Simulation summary

Calculations on ordered CdSe0.125S0.125Te0.75 (Pm, #6) with vdW-DF2 (remark: doubtful: it includes the strain energy of another functional's geometry) yield a formation energy referenced to the R3m phases of Cd4STe3 and Cd4SeTe3 of -0.550 meV atom⁻¹.